Computed values

When the (-111) surface of PtB2S4O16 (P-1) (ending in O (out of BO) over O, B (out of BO) and 4 O, from the bulk band edges) is calculated with HSE06, the ionization energy is 8.39 eV. We ran r²SCAN+U on the (100) facet of O5PRbV (P2_12_12_1, orthorhombic) (O-terminated, with 2 O beneath, from the bulk band edges) and found that its ionization energy is 5.91 eV. We ran HSE06 on the (001) facet of CO7SiY2 (P-1, triclinic) (terminated by 2 O, with O beneath, from the bulk band edges) and found that its ionization energy is 7.96 eV. When the (101) facet of Al2O6Sr3 (I4/mmm, tetragonal) (AlO-terminated, with O beneath, from the bulk band edges) is calculated with HSE06, the ionization energy is 5.07 eV. We ran HSE06 on the (001) facet of BaNd2O5Pt (P4/mbm, tetragonal) (terminated by half a layer of O, with Nd2O beneath, from the bulk band edges) (remark: 4f levels left out) and found that its ionization energy is 6.08 eV. When the (001) facet of Ba2Cl7Gd (P2_1/c, monoclinic) (Cl-terminated, with Ba, Cl and Cl beneath, from the bulk band edges) is calculated with r²SCAN+rVV10, the ionization energy is 6.94 eV. We ran HSE06 on the (110) surface of TiSiO4 (F-43m) (ending in O over TiSiO2, from the bulk band edges) and found that its ionization energy is 10.15 eV. When the (110) facet of AlCuHg2Te4 (Pmn2_1, orthorhombic) (Al-terminated, with Te beneath, from the bulk band edges) is calculated with r²SCAN+rVV10, the ionization energy is 4.89 eV. When the (110) surface of Ag2SnTe2Se (Cmc21) (ending in SnTeSe over Ag, from the bulk band edges) is calculated with HSE06, the ionization energy is 5.46 eV. We ran r²SCAN+U on the (010) facet of Fe11O12 (P-1, triclinic) (Fe4O3-terminated, with O beneath, from the bulk band edges) and found that its ionization energy is 3.67 eV. We ran r2SCAN on the (010) facet of La2O7Si2 (C2/m, monoclinic) (La-terminated, with 2 O beneath, from the bulk band edges) and found that its ionization energy is 4.99 eV. We ran r2SCAN on the (001) facet of O6SbSr2Y (P2_1/c, monoclinic) (O-terminated, with 2 Sr beneath, from the bulk band edges) and found that its ionization energy is 4.63 eV. When the (011) facet of ferroelectric P2S6Sn2 (terminated by half a layer of Sn, with S beneath, from the bulk band edges) is calculated with HSE06, the ionization energy is 5.75 eV. We ran r2SCAN on the (010) facet of monazite-type AsBiO4 (terminated by half a layer of O, with O, BiO, As, O, O, As, BiO, O, 2 O and O beneath, from the bulk band edges) and found that its ionization energy is 8.00 eV. When the (100) facet of cubic double perovskite BiF6KRb2 (F-terminated, with 2 Rb beneath, from the bulk band edges) is calculated with r2SCAN, the ionization energy is 5.95 eV. We ran HSE06 on the (010) facet of Ca2CrMgN4 (Pmn2_1, orthorhombic) (Ca2N2-terminated, with MgCr beneath, from the bulk band edges) and found that its ionization energy is 3.67 eV. We ran HSE06 on the (100) surface of HgCdSe2 (Pmn21) (ending in HgCdSe2 over HgCdSe2, from the bulk band edges) and found that its ionization energy is 5.88 eV. When the (112) facet of BaS3Sn (Pnma, orthorhombic) (terminated by 2 S, with 2 S and Sn beneath, from the bulk band edges) is calculated with HSE06, the ionization energy is 5.88 eV. When the (100) facet of cristobalite-type AsBO4 (O-terminated, with O beneath, from the bulk band edges) is calculated with r2SCAN, the ionization energy is 10.35 eV. When the (11-20) facet of AgBS2 (R3c, rhombohedral) (Ag-terminated, with AgS beneath, from the bulk band edges) is calculated with r2SCAN, the ionization energy is 5.28 eV. When the (110) facet of Cd2CuGaTe4 (I-42m, tetragonal) (CuGaTe2-terminated, with Cd2Te2 beneath, from the bulk band edges) is calculated with r²SCAN+rVV10, the ionization energy is 5.11 eV. When the (011) facet of NiO4W (P2/c, monoclinic) (O-terminated, with Ni beneath, from the bulk band edges) is calculated with HSE06, the ionization energy is 7.30 eV. When the (100) facet of La2O9SiTi2 (C2/m, monoclinic) (O-terminated, with La beneath, from the bulk band edges) is calculated with r2SCAN, the ionization energy is 6.53 eV. We ran r2SCAN on the (101) facet of orthorhombic FeS2 (S-terminated, with Fe beneath, from the bulk band edges) and found that its ionization energy is 5.15 eV. We ran r2SCAN on the (101) surface of BaSm2PtO5 (P4/mbm) (ending in Sm over 2 O, from the bulk band edges) (remark: 4f levels left out) and found that its ionization energy is 4.19 eV. When the (01-12) surface of GaRuF6 (R-3) (ending in F over 2 F, from the bulk band edges) is calculated with HSE06, the ionization energy is 9.31 eV. We ran r2SCAN on the (110) facet of AlCuSTe (I2_12_12_1, orthorhombic) (CuAlS2-terminated, with CuAlTe2 beneath, from the bulk band edges) and found that its ionization energy is 5.23 eV. We ran r²SCAN+rVV10 on the (110) facet of anti-Ruddlesden-Popper Ca4OSb2 (terminated by half a layer of Ca, with Ca2Sb2O beneath, from the bulk band edges) and found that its ionization energy is 2.66 eV. When the (001) facet of Al3Fe (P4_2/mnm, tetragonal) (Al-terminated, with FeAl beneath, from the bulk band edges) is calculated with HSE06, the ionization energy is 3.74 eV. We ran HSE06 on the (11-2) facet of B4O12Sc3Y (P-1, triclinic) (terminated by 4 O, with YSc3B4O4 beneath, from the bulk band edges) and found that its ionization energy is 8.17 eV. When the (010) facet of MgS4Ta2 (Imm2, orthorhombic) (terminated by half a layer of Mg, with 2 S beneath, from the bulk band edges) is calculated with HSE06, the ionization energy is 3.98 eV. We ran r2SCAN on the (311) surface of CaGe(PO4)2 (C2/c) (ending in O over half a plane of O and O, from the bulk band edges) and found that its ionization energy is 8.63 eV.